DFT results

zirconia (ZrO2) [C2/m, No. 12], (010) facet, t_film = 7.4 Å
functional: GGA-PBEsol
conduction band minimum below the vacuum level: 2.72 eV
expt.: ZrO2 (phase not stated): electron affinity 2.5 eV